r²SCAN gives Hf2RhGa3 in Cm a D(E_F) with spin-orbit interaction of 0.46 per eV per atom.